Computed values

bare Rh(111), surface Rh atom (bonded to 9 Rh, and to N of the adsorbate; 0.3 Å above the adsorbate-free surface's top heavy atom; one of 3 alike) beside intact adsorbed HfCp(NMe2)3, coverage 1.01 per nm² | r2SCAN on r2SCAN+rVV10 geometries | Bader charge of Rh (ground state): 0.00 e | Bader charge of Rh (with the core hole, counting its charge): -0.09 e